Simulation summary

[DFT-HSE06] monoclinic ScSbO4 in P2_1/c: calculated band gap = 4.1 eV
[DFT-HSE06] triclinic LiY7Ni7TiF40 in P1: calculated band gap = 4.2 eV
[DFT-HSE06] RbVMoO6 in Pnma: calculated band gap = 4.5 eV
[r2SCAN+rVV10] trigonal Cs3K(TeO3)2 in P-3: calculated band gap = 3.8 eV
[DD-r2SCANH with spin-orbit coupling] Li7BiS2 in C2/m: calculated band gap = 2.3 eV
[r2SCAN+D4] trigonal GaTeI in P3m1: calculated band gap = 1.2 eV
[DFT-HSE06] triclinic MgFeRu3Os2Al2Si7 in P-1: calculated band gap = 0.8 eV
[r2SCAN+rVV10] CsSc17Hf5Se24S12 in P1: calculated band gap = 1.0 eV
[DFT-HSE06] monoclinic CsY2CuTa4O14 in P2_1/c: calculated band gap = 2.6 eV
[DFT-HSE06] tetragonal Ba3VO5 in P4/ncc: calculated band gap = 2.5 eV
[evGW0] alpha-caesium chloride in Pm-3m: calculated band gap = 8.7 eV [expt.: band gap = 8.3 eV (CsCl type, mostly low-temperature values)]
[DD-RSH-CAM with spin-orbit coupling] high-temperature germanium(IV) selenide: calculated band gap = 2.9 eV [expt.: band gap = 2.5 eV (crystalline)]
[DFT-r2SCAN] CsCl-type LaIn in Pm-3m: calculated band gap = 0.0 eV
[DD-r2SCANH with spin-orbit coupling] monoclinic Pb2BeSi2O7 in C2/c: calculated band gap = 5.3 eV
[DFT-r2SCAN] hexagonal Pd3Au in P6_3/mmc: calculated band gap = 0.0 eV
[HSE06+D3] W7Se2S28 in P1: calculated band gap = 2.3 eV
[HSE06 with spin-orbit coupling] monoclinic Be2GeSiAs4 in Pc: calculated band gap = 1.3 eV
[DFT-r2SCAN] hexagonal Hf4GaPb2N2 in P6_3/mmc: calculated band gap = 0.0 eV
[r2SCAN+rVV10] orthorhombic Cs2Ge2SiO7 in Pmn2_1: calculated band gap = 3.7 eV
[DFT-HSE06] Ba16Sr7CuU8O48 in P-1: calculated band gap = 3.1 eV
[r2SCAN+rVV10] PbSnTe2 in P4/m: calculated band gap = 0.6 eV
[DFT-HSE06] ThTe2 in Pnma: calculated band gap = 1.8 eV
[DFT-HSE06] orthorhombic Be2AlSbTe2 in Imm2: calculated band gap = 2.0 eV
[DFT-HSE06] orthorhombic Cd2TeSe in Pna2_1: calculated band gap = 1.5 eV
[DFT-r2SCAN] monoclinic Y2MoO6 in C2/c: calculated band gap = 2.4 eV
[DFT-HSE06] NaAg2Mg2Ga3S8 in P2: calculated band gap = 2.6 eV
[DFT-HSE06] triclinic CdGe2O5 in P-1: calculated band gap = 3.6 eV
[DFT-r2SCAN] tetragonal Ti17Ir18Sn in P4/mmm: calculated band gap = 0.0 eV
[r2SCAN+rVV10] orthorhombic GaTeCl in Pnnm: calculated band gap = 2.5 eV
[DFT-HSE06] CsYAl2Sb2Te2 in P-3m1: calculated band gap = 1.2 eV
[DFT-HSE06] Y2Ta2O5N2 in I4122: calculated band gap = 3.8 eV [expt.: Y2Ta2O5N2 (Fd-3m): optical gap = 2.2 eV (powder)]
[HSEsol] monoclinic Ag12PbMg5Ge6Se24 in C2: calculated band gap = 1.2 eV